At the transition-state theory on r2SCAN+rVV10 (no better than guessing on published processes) level, the initial uptake of tricarbonyl(2,3-dimethylbutadiene)ruthenium after the inhibitor acetic acid (100 Pa; a full layer wherever it stays) on pristine Ru(0001) compared with an amorphous Si3N4 surface carrying 4.3 NH2 and 4.3 NH groups per nm² (precursor at 10 Pa) (remark: this method missed its lab check on sticking probabilities; first steps on ideal surfaces, not a film's selectivity; one patch of a glass that a learned potential made; the slab has a lower form; this approach missed its lab check on selectivity; uptake on Ru(0001) is rough; uptake on Si3N4 may be too low) shows a log10 of the uptake rate on Ru(0001) over that on Si3N4 (150 °C) of -11.0, a log10 of the uptake rate on Ru(0001) over that on Si3N4 (250 °C) of -8.8 and a log10 of the uptake rate on Ru(0001) over that on Si3N4 (350 °C) of -6.9.